1. CsRbGeOSe<sub>2</sub> [P-1]: r2SCAN+rVV10 effective mass of holes in a direction inclined at 25° to [1−11] 1.5 m_0, effective mass of holes in a direction inclined at 13° to [10−1] 5.0 m_0, effective mass of holes in a direction inclined at 15° to [111] 18 m_0
2. KMnInCl<sub>4</sub> [P2<sub>1</sub>/m]: r2SCAN+U+rVV10 average net Bader charge per K atom 0.86 e, average net Bader charge per Mn atom 1.37 e, average net Bader charge per In atom 0.82 e, average net Bader charge per Cl atom -0.76 e